Crystal, System, Functional, Remark, Result
the Σ3 (771)/(113)[1-10] asymmetric tilt grain boundary in fcc Cu, -, LAK + Landauer transport, the same calculation in r2SCAN missed its lab check, area-specific resistance 0.100 fΩ m²; mean probability of electron backscattering into the (771) grain for incidence from that grain 11.7 %; mean probability of electron backscattering into the (113) grain for incidence from that grain 8.96 %; area-normalized Landauer conductance 1.031 ×10¹⁵ S/m²
bcc-Mo(110)/B20-PdAl(001) heterointerface, "bottom layer named first, 20:6 surface-cell coincidence, residual strain ≤ 0.9%, close-packed rows at 5° to those of the preceding crystal", LAK + Landauer transport, the same calculation in r2SCAN missed its lab check on sharp joins of pure metals; an idealized interface, area-specific resistance 3.30 fΩ m²; R̄ (incident from bottom Mo) 81.7 %; mean R for electrons entering the interface from the upper PdAl 49.7 %; area-normalized Landauer conductance 0.1994 ×10¹⁵ S/m²
"symmetric tilt boundary on the (1 1 -2 11) plane of hcp ruthenium, rotation axis [1-100]", -, LAK + Landauer transport, the same calculation in r2SCAN missed its lab check, area-specific resistance 0.707 fΩ m²; 1 − T̄ (T̄ = mean electron transmission probability) 55.1 %; area-normalized Landauer conductance 0.7797 ×10¹⁵ S/m²
(10-11)[1-210] symmetric tilt grain boundary in AlB2-type TiB2, -, r2SCAN + Landauer transport, this method missed its lab check on pure metals' clean boundaries, area-specific resistance 1.87 fΩ m²; 1 − T̄ (T̄ = mean electron transmission probability) 38.3 %; area-normalized Landauer conductance 0.2046 ×10¹⁵ S/m²
asymmetric 42° grain boundary (1 0 0)/(3 2 0) in δ-Ni2Si, -, LAK + Landauer transport, the same calculation in r2SCAN missed its lab check on pure metals' clean boundaries; may depend on the cell's size; a form of nearly equal energy has another resistance, area-specific resistance 1.99 fΩ m²; mean probability of electron backscattering into the (1 0 0) grain for incidence from that grain 56.9 %; mean probability of electron backscattering into the (3 2 0) grain for incidence from that grain 56.6 %; area-normalized Landauer conductance 0.2850 ×10¹⁵ S/m²
the N-terminated rock-salt TaN(111) / CsCl-type RuAl(110) junction, "listed from the bottom up, matched at 12:8 surface cells, strained by up to 2.2%, each crystal's close-packed rows turned from the last one's by 8°", PBEsol + Landauer transport, the same calculation in r2SCAN missed its lab check on sharp joins of pure metals; an idealized interface, area-specific resistance 3.16 fΩ m²; ⟨R⟩ for electrons incident from the bottom TaN 84.4 %; mean R for electrons entering the interface from the upper RuAl 80.9 %; area-normalized Landauer conductance 0.2616 ×10¹⁵ S/m²
Σ83 (735)[11-2] symmetric tilt grain boundary in rock-salt TaC, -, PBEsol+SOC + Landauer transport, the same calculation in r2SCAN missed its lab check on pure metals' clean boundaries, area-specific resistance 1.40 fΩ m²; 1 − T̄ (T̄ = mean electron transmission probability) 60.9 %; area-normalized Landauer conductance 0.4341 ×10¹⁵ S/m²
asymmetric 61.9° grain boundary (1 -5 5)/(-7 -1 1) (Σ17) in CsCl-type RuAl, -, r2SCAN + Landauer transport, this method missed its lab check on pure metals' clean boundaries; a lower structure may exist; may not be converged, area-specific resistance 2.15 fΩ m²; mean probability of electron backscattering into the (1 -5 5) grain for incidence from that grain 74.8 %; mean probability of electron backscattering into the (-7 -1 1) grain for incidence from that grain 73.1 %; area-normalized Landauer conductance 0.3444 ×10¹⁵ S/m²
the bcc W(110) / 12.3 S atoms per nm² / bcc W(110) junction, "listed from the bottom up, close-packed rows parallel", PBEsol + Landauer transport, the same calculation in r2SCAN missed its lab check on sharp joins of pure metals; an idealized interface, area-specific resistance 30.4 fΩ m²; 1 − T̄ (T̄ = mean electron transmission probability) 96.4 %; area-normalized Landauer conductance 0.03174 ×10¹⁵ S/m²
bcc-Mo(110)/C/bcc-Mo(110) with an interfacial C areal density of 3.6 nm⁻², "listed in order from bottom to top, close-packed rows aligned in plane", PBEsol + Landauer transport, the same calculation in r2SCAN missed its lab check on sharp joins of pure metals; an idealized interface, area-specific resistance 0.382 fΩ m²; 1 − T̄ (T̄ = mean electron transmission probability) 31.3 %; area-normalized Landauer conductance 0.8199 ×10¹⁵ S/m²
rock-salt ZrN(001) / bcc W(110) junction, "bottom layer named first, 4:6 surface-cell coincidence, residual strain ≤ 1.8%, close-packed rows at 11° to those of the preceding crystal", PBEsol+SOC + Landauer transport, the same calculation in r2SCAN missed its lab check on sharp joins of pure metals; an idealized interface, area-specific resistance 2.74 fΩ m²; ⟨R⟩ for electrons incident from the bottom ZrN 75.3 %; average reflection probability R for electrons incident from the upper W side 66.1 %; area-normalized Landauer conductance 0.2583 ×10¹⁵ S/m²
asymmetric 40° grain boundary (8 -5 2)/(1 -3 1) in L10 TiAl, -, r2SCAN + Landauer transport, "this method missed its lab check on pure metals' clean boundaries; a form of nearly equal energy has another resistance; without spin, though a magnetic state lies lower; its magnetic state is unsure; its electronic or magnetic state is unsure", area-specific resistance 1.75 fΩ m²; mean probability of electron backscattering into the (8 -5 2) grain for incidence from that grain 59.7 %; mean probability of electron backscattering into the (1 -3 1) grain for incidence from that grain 60.0 %; area-normalized Landauer conductance 0.3423 ×10¹⁵ S/m²
Σ11 (110) twist grain boundary in bcc Ta, -, PBEsol + Landauer transport, the same calculation in r2SCAN missed its lab check, area-specific resistance 0.568 fΩ m²; 1 − T̄ (T̄ = mean electron transmission probability) 50.0 %; area-normalized Landauer conductance 0.8793 ×10¹⁵ S/m²
asymmetric 27.8° grain boundary (2 -8 7)/(-10 4 1) (Σ13) in L12 Al3Li, -, LAK + Landauer transport, the same calculation in r2SCAN missed its lab check on pure metals' clean boundaries, area-specific resistance 0.757 fΩ m²; 1 − T̄ (T̄ = mean electron transmission probability) 40.5 %; area-normalized Landauer conductance 0.5356 ×10¹⁵ S/m²
"Ir(111)/WSi2(110) heterointerface (fcc Ir, C11b WSi2)", "layers bottom-up, 3:1 surface cells, max. strain 2.3%, close-packed directions parallel", PBEsol + Landauer transport, "the same calculation in r2SCAN missed its lab check on sharp joins of pure metals; an idealized interface; sensitive to the cell, as the crystal has few channels", area-specific resistance 10.9 fΩ m²; R̄ (incident from bottom Ir) 96.6 %; mean R for electrons entering the interface from the upper WSi2 52.3 %; area-normalized Landauer conductance 0.06816 ×10¹⁵ S/m²
"symmetric tilt boundary on the (11-26) plane of hcp rhenium, rotation axis [1-100]", -, r2SCAN + Landauer transport, this method missed its lab check; may not be converged, area-specific resistance 0.840 fΩ m²; 1 − T̄ (T̄ = mean electron transmission probability) 54.2 %; area-normalized Landauer conductance 0.6446 ×10¹⁵ S/m²